Simulation summary

| formula | space group | functional | result |
|---|---|---|---|
| Hf3TiO8 | P-1 | r2SCAN | ion-clamped dielectric constant 5.04; ionic contribution to the dielectric constant 18.4; refractive index 2.25; birefringence 0.107; below-gap reflectance 0.147; electronic dipole polarizability 18.3 Å³ per formula unit |
| Ag2GeTeS2 | Imm2 | HSE06 + spin-orbit coupling | intrinsic carrier density at 600 K 1.8e+15 cm⁻³; intrinsic carrier density at 900 K 1.1e+17 cm⁻³ |
| Sc3S | Cmcm | r2SCAN | thermal pressure slope ∂Pth/∂T along a at 300 K 2.8 MPa/K; thermal pressure slope ∂Pth/∂T along b at 300 K 2.1 MPa/K; compressive thermal stress along c per unit temperature rise in a fixed cell at 300 K 3.2 MPa/K |
| KLiTe | P4/nmm | r²SCAN+rVV10 | vib. free energy (50 K) 28 meV/atom; vib. free energy (100 K) 23 meV/atom; vib. free energy (200 K) 0.0 meV/atom; vib. free energy (298 K) -34 meV/atom; vib. free energy (600 K) -180 meV/atom; vib. free energy (1000 K) -433 meV/atom |